Simulation summary

When a surface Ru atom (bonded to 9 Ru, and to Cl of the adsorbate; level with the adsorbate-free surface's top heavy atom; one of 11 alike) beside reacted SnCl4 (split into Sn (on Ru) and 4 × Cl (on Ru)) on bare Ru(0001) (coverage 0.99 per nm²) is calculated with r2SCAN+rVV10 (remark: other products may be lower), the minimum Ru–Ru bond length is 2.55 angstrom, the longest Ru-Ru bond distance is 2.75 angstrom and the Ru–Cl bond length to the adsorbate is 2.46 angstrom.